With r2SCAN+rVV10 on r2SCAN geometries, we obtain for cleavage fracture on a (111) plane decorated with Sn_Si substitutional defects in cubic CoSi2 [Fm-3m, No. 225] (fluorite prototype, 2.05 Sn/nm² or 1 per 4 primitive cells in the plane, uncharged cell, cleavage between planes with d = 1.53 Å, Si outermost on both fracture surfaces) (remark: not checked against measurements) a change in rigid work of separation per Sn atom relative to the pure crystal of -1.25 eV, a maximum traction under rigid separation (estimated at the r2SCAN peak-traction opening) of 27.6 GPa and a relative change in cohesive strength vs. the pure crystal (estimated at the r2SCAN peak-stress separation) of -13.1 %.